Within a mean-field microkinetic model on rev-vdW-DF2 (worse than guessing on published processes), the thermal ALD cycle Ir(CH$_{2}$CHCH$_{2}$)$_{3}$ / purge / HCOOH / purge for Ir on Ir(111) (doses: 10 Pa for 2 s then 100 Pa for 10 s, with 5 s purges) (remark: this model missed its lab check; the precursor already loosens a ligand as it lands; the model has no sink for the precursor's carbon, so any that stays limits growth; unlimited, CVD-like growth from an endless supply of gas, with solid C favoured) is found to have a net growth per cycle of iridium at a deposition temperature of 300 °C of 0.41 atoms/nm² and a net growth per cycle of iridium at a deposition temperature of 400 °C of 1.7 atoms/nm².
Within a mean-field microkinetic model on rev-vdW-DF2 (worse than guessing on published processes), thermal ALD of IrSi on Si-terminated IrSi(011) (axes b < a < c) from Ir(acac)3, then Si2Cl6, then H2 (doses: 10 Pa for 2 s then 100 Pa for 10 s then 100 Pa for 10 s, with 5 s purges, acac: acetylacetonate) (remark: this model missed its lab check; growth from the precursor alone may be false; the model has no sink for the precursor's carbon, so any that stays limits growth; unlimited, CVD-like growth from an endless supply of gas, off the film's composition, with solid SiO2 favoured) is found to have a net growth per cycle of iridium at a deposition temperature of 400 °C of 60 atoms/nm² and a net growth per cycle of silicon at a deposition temperature of 400 °C of 1.1 atoms/nm².